Calculated properties

| formula | case | method | remark | result |
|---|---|---|---|---|
| Cu (111), bare | reaction Ru(EtCp)2 → C14H17Ru* + H* (by C-H scission; Ru(EtCp)2 = bis(ethylcyclopentadienyl)ruthenium) at a full inhibitor layer of iodoethane (bound by EtI → C2H5* + I*; 2.7 per nm²), A = 1.48 nm², P = 10 Pa | transition-state theory on optB88-vdW//r2SCAN+rVV10 | not checked against measurements; assumes that the H is carried off; with estimated vibrations | log10(net TOF / s⁻¹) at 150 °C, without competing reactions -12.0; log10(net TOF / s⁻¹) at 250 °C, without competing reactions -9.8; log10(net TOF / s⁻¹) at 350 °C, without competing reactions -8.3 |
| a-SiO2 substrate with 4.1 Si-CH3 sites per square nanometre | reaction HfCl4 → HfCl3* + Cl* (opening one of the surface's Si-O bonds), A = 1.45 nm², P = 10 Pa | transition-state theory on optB88-vdW//r2SCAN+rVV10 | r2SCAN+rVV10 missed its lab check on sticking probabilities; an unconfirmed saddle; may include the release of crowding strain; one patch of a glass that a learned potential made; the slab may have a lower form; with estimated vibrations | log10(net TOF / s⁻¹) at 150 °C, without competing reactions -11.4; log10(net TOF / s⁻¹) at 250 °C, without competing reactions -9.2; log10(net TOF / s⁻¹) at 350 °C, without competing reactions -7.6; log10(net TOF / s⁻¹) at 450 °C, without competing reactions -6.5 |
| Ru (0001), bare | reaction MoO2Cl2 → MoO2Cl2* (between the inhibitors) at a full inhibitor layer of bis(dimethylamino)dimethylsilane (bound by SiMe2(NMe2)2 → SiC6H17N2* + ½ H2; 1.9 per nm²), A = 1.57 nm², P = 10 Pa | transition-state theory on optB88-vdW//r2SCAN+rVV10 | not checked against measurements; from a constrained structure, not a true saddle; the adsorbed precursor is ionized, so this holds only at about one per cell; the inhibitors move aside, over an unknown barrier; the top may be a constrained point on the way into the layer; with estimated vibrations | log10(net TOF / s⁻¹) at 250 °C, without competing reactions 4.2; log10(net TOF / s⁻¹) at 400 °C, without competing reactions 3.6; log10(net TOF / s⁻¹) at 550 °C, without competing reactions 0.7 |
| Co (0001), bare | reaction hexyne → C6H9* + H* (by C-H scission; hexyne = 3-hexyne), A = 0.84 nm², P = 10 Pa | transition-state theory on rev-vdW-DF2//r2SCAN+rVV10 | this method missed its lab check on sticking probabilities; assumes that the H is carried off | log10(net TOF / s⁻¹) at 150 °C, without competing reactions 4.5; log10(net TOF / s⁻¹) at 250 °C, without competing reactions 4.4; log10(net TOF / s⁻¹) at 350 °C, without competing reactions 4.4; log10(net TOF / s⁻¹) at 450 °C, without competing reactions 4.3 |